Calculated properties

Formula	Symmetry	Case	Functional	Result
InB3Sb2As2	Amm2	-1.5% biaxial strain in the (001) plane	r2SCAN meta-GGA	lowest q = 0 optical phonon frequency ν_opt (minus sign if imaginary) 20.35 cm⁻¹
CdGaBiTe	R3m	on the lattice of CdAlBiTe	HSE06 hybrid DFT	near-Fermi-level density of states (DOS, window half-width ≈ 0.2 eV) 0.020 states/eV per atom